Simulation summary

HSE run on Cs₂Te [Pnma] finished: calculated minimum direct energy gap = 2.65 eV [measured: band gap 3.3 eV]
r²SCAN+rVV10 run on AcPoCl [Pnma] finished: average volume per atom = 32 A^3/atom
r²SCAN run on SiH₄ [P2₁/c] finished: mass per unit volume = 0.77 g/cm^3, energy relative to the most stable decomposition products = -4 meV atom⁻¹, atomisation energy per atom = 2.81 eV/atom
r²SCAN run on WC-type MoC finished: formation energy = -0.1 eV/atom [measured: formation enthalpy -8.4 kJ/mol (simple hexagonal, 298 K)]